Simulation summary

According to Boltzmann equation in r²SCAN+rVV10, As2HgSr2 in Cmc21, #36 has a wave-like tunneling fraction of the lattice thermal conductivity at 300 K from the Boltzmann transport equation with r2SCAN of 10.95 %, a r2SCAN Boltzmann-transport lattice thermal conductivity anisotropy (highest/lowest direction) at 300 K of 1.89, a lowest principal lattice thermal conductivity at 300 K from the phonon Boltzmann equation with r2SCAN force constants of 0.82 W/m·K, a ⟨Γ/ω⟩ (phonon BTE, r2SCAN, 300 K) of 2.75 % and an average lattice thermal conductivity at 300 K from the Boltzmann transport equation with r2SCAN of 1.17 W/m·K.

According to Boltzmann equation in r²SCAN, BiCsSn in Cmc21, #36 has a wave-like tunneling fraction of the lattice thermal conductivity at 300 K from the Boltzmann transport equation with r2SCAN of 3.76 %, a r2SCAN Boltzmann-transport lattice thermal conductivity anisotropy (highest/lowest direction) at 300 K of 2.33, a lowest principal lattice thermal conductivity at 300 K from the phonon Boltzmann equation with r2SCAN force constants of 0.51 W/m·K, a ⟨Γ/ω⟩ (phonon BTE, r2SCAN, 300 K) of 1.65 % and a r2SCAN direction-averaged lattice thermal conductivity κ_L at 300 K of 0.95 W/m·K.

According to Boltzmann equation in r²SCAN, LiMoO2 in P-1 has a wave-like tunneling fraction of the lattice thermal conductivity at 300 K from the Boltzmann transport equation with r2SCAN of 11.37 %, a r2SCAN Boltzmann-transport lattice thermal conductivity anisotropy (highest/lowest direction) at 300 K of 2.45, a lowest principal lattice thermal conductivity at 300 K from the phonon Boltzmann equation with r2SCAN force constants of 2.87 W/m·K, a ⟨Γ/ω⟩ (phonon BTE, r2SCAN, 300 K) of 4.50 % and an average lattice thermal conductivity at 300 K from the Boltzmann transport equation with r2SCAN of 5.18 W/m·K.

According to Boltzmann equation in r²SCAN+rVV10, S4Sn3 in C2/m, #12 has a wave-like tunneling fraction of the lattice thermal conductivity at 300 K from the Boltzmann transport equation with r2SCAN of 13.65 %, a r2SCAN Boltzmann-transport lattice thermal conductivity anisotropy (highest/lowest direction) at 300 K of 3.85, a lowest principal lattice thermal conductivity at 300 K from the phonon Boltzmann equation with r2SCAN force constants of 0.57 W/m·K, a ⟨Γ/ω⟩ (phonon BTE, r2SCAN, 300 K) of 5.11 % and an average lattice thermal conductivity at 300 K from the Boltzmann transport equation with r2SCAN of 1.33 W/m·K.

At the Boltzmann equation in r²SCAN level, orthorhombic Gd2O5Ti shows a wave-like tunneling fraction of the lattice thermal conductivity at 300 K from the Boltzmann transport equation with r2SCAN of 8.00 % and a ⟨Γ/ω⟩ (phonon BTE, r2SCAN, 300 K) of 2.20 %.

According to Boltzmann equation in r²SCAN, stannite copper zinc germanium sulfide in I-42m, #121 has a wave-like tunneling fraction of the lattice thermal conductivity at 300 K from the Boltzmann transport equation with r2SCAN of 1.77 %, a r2SCAN Boltzmann-transport lattice thermal conductivity anisotropy (highest/lowest direction) at 300 K of 1.15, a lowest principal lattice thermal conductivity at 300 K from the phonon Boltzmann equation with r2SCAN force constants of 8.49 W/m·K, a ⟨Γ/ω⟩ (phonon BTE, r2SCAN, 300 K) of 2.40 % and an average lattice thermal conductivity at 300 K from the Boltzmann transport equation with r2SCAN of 9.33 W/m·K.

According to Boltzmann equation in r²SCAN, InKPSb3 in P21/m, #11 has a wave-like tunneling fraction of the lattice thermal conductivity at 300 K from the Boltzmann transport equation with r2SCAN of 2.54 %, a r2SCAN Boltzmann-transport lattice thermal conductivity anisotropy (highest/lowest direction) at 300 K of 4.51, a lowest principal lattice thermal conductivity at 300 K from the phonon Boltzmann equation with r2SCAN force constants of 0.95 W/m·K, a ⟨Γ/ω⟩ (phonon BTE, r2SCAN, 300 K) of 1.40 % and an average lattice thermal conductivity at 300 K from the Boltzmann transport equation with r2SCAN of 2.35 W/m·K.

According to Boltzmann equation in r²SCAN+rVV10, InAl3Sb4 in P-43m has a wave-like tunneling fraction of the lattice thermal conductivity at 300 K from the Boltzmann transport equation with r2SCAN of 0.64 %, a r2SCAN Boltzmann-transport lattice thermal conductivity anisotropy (highest/lowest direction) at 300 K of 1.00, a lowest principal lattice thermal conductivity at 300 K from the phonon Boltzmann equation with r2SCAN force constants of 20.96 W/m·K, a ⟨Γ/ω⟩ (phonon BTE, r2SCAN, 300 K) of 0.35 % and an average κ_lat (r2SCAN+vdW, 300 K) of 21.0 W/m·K.

According to Boltzmann equation in r²SCAN, scandium carbodiimide in R-3c, #167 has a wave-like tunneling fraction of the lattice thermal conductivity at 300 K from the Boltzmann transport equation with r2SCAN of 9.68 %, a r2SCAN Boltzmann-transport lattice thermal conductivity anisotropy (highest/lowest direction) at 300 K of 1.64, a smallest principal value of the lattice thermal conductivity tensor at 300 K calculated with the r²SCAN functional of 4.10 W/m·K, a ⟨Γ/ω⟩ (phonon BTE, r2SCAN, 300 K) of 2.22 % and an average lattice thermal conductivity at 300 K from the Boltzmann transport equation with r2SCAN of 4.94 W/m·K.

At the Boltzmann equation in r²SCAN+rVV10 level, Br2CeO in P63/mmc, #194 shows a wave-like tunneling fraction of the lattice thermal conductivity at 300 K from the Boltzmann transport equation with r2SCAN of 2.37 %, a r2SCAN Boltzmann-transport lattice thermal conductivity anisotropy (highest/lowest direction) at 300 K of 3.95, a lowest principal lattice thermal conductivity at 300 K from the phonon Boltzmann equation with r2SCAN force constants of 1.15 W/m·K, a ⟨Γ/ω⟩ (phonon BTE, r2SCAN, 300 K) of 2.44 % and an average lattice thermal conductivity at 300 K from the Boltzmann transport equation with r2SCAN of 3.42 W/m·K.

According to Boltzmann equation in r²SCAN+rVV10, ordered InAs0.25P0.75 in P-43m, #215 has a wave-like tunneling fraction of the lattice thermal conductivity at 300 K from the Boltzmann transport equation with r2SCAN of 0.45 %, a r2SCAN Boltzmann-transport lattice thermal conductivity anisotropy (highest/lowest direction) at 300 K of 1.00, a lowest principal lattice thermal conductivity at 300 K from the phonon Boltzmann equation with r2SCAN force constants of 41.22 W/m·K, a ⟨Γ/ω⟩ (phonon BTE, r2SCAN, 300 K) of 0.63 % and an average lattice thermal conductivity at 300 K from the Boltzmann transport equation with r2SCAN of 41.22 W/m·K.

At the Boltzmann equation in r²SCAN level, manganese silicon nitride in Pna21, #33 shows a wave-like tunneling fraction of the lattice thermal conductivity at 300 K from the Boltzmann transport equation with r2SCAN of 0.47 % and a ⟨Γ/ω⟩ (phonon BTE, r2SCAN, 300 K) of 0.64 %.

At the Boltzmann equation in r²SCAN+rVV10 level, Sc2TeS2 in Immm shows a wave-like tunneling fraction of the lattice thermal conductivity at 300 K from the Boltzmann transport equation with r2SCAN of 2.34 %, a r2SCAN Boltzmann-transport lattice thermal conductivity anisotropy (highest/lowest direction) at 300 K of 1.72, a lowest principal lattice thermal conductivity at 300 K from the phonon Boltzmann equation with r2SCAN force constants of 4.66 W/m·K, a mode-averaged phonon linewidth normalized by frequency at 300 K in r2SCAN with van der Waals corrections of 3.3 % and an average lattice thermal conductivity at 300 K from the Boltzmann transport equation with r2SCAN of 6.68 W/m·K.

According to Boltzmann equation in r²SCAN, ordered MgSn0.5Ge0.5N2 in Pmn21, #31 has a wave-like tunneling fraction of the lattice thermal conductivity at 300 K from the Boltzmann transport equation with r2SCAN of 0.33 %, a r2SCAN Boltzmann-transport lattice thermal conductivity anisotropy (highest/lowest direction) at 300 K of 1.39, a smallest principal value of the lattice thermal conductivity tensor at 300 K calculated with the r²SCAN functional of 42.3 W/m·K, a ⟨Γ/ω⟩ (phonon BTE, r2SCAN, 300 K) of 0.39 % and an average lattice thermal conductivity at 300 K from the Boltzmann transport equation with r2SCAN of 52.07 W/m·K.

At the Boltzmann equation in r²SCAN level, BeGa4MgMn2Mo3O16 in P63mc, #186 shows a wave-like tunneling fraction of the lattice thermal conductivity at 300 K from the Boltzmann transport equation with r2SCAN of 6.60 % and a ⟨Γ/ω⟩ (phonon BTE, r2SCAN, 300 K) of 1.57 %.

At the Boltzmann equation in r²SCAN level, Bi6IrO12 in R-3, #148 shows a wave-like tunneling fraction of the lattice thermal conductivity at 300 K from the Boltzmann transport equation with r2SCAN of 21.65 % and an average frequency-normalised phonon broadening at 300 K at the r2SCAN level of 4.1 %.